First-principles data

Nb1 O4 Zr1 (space group P-4m2, no. 115), +1% (100) biaxial strain by DFT (PBE) => DOS within ~0.2 eV of E_F 0.654 states/eV per atom, energy difference ΔE with respect to the unstrained lattice 1.552 meV atom⁻¹, average in-plane stress (tensile positive) 2.478 GPa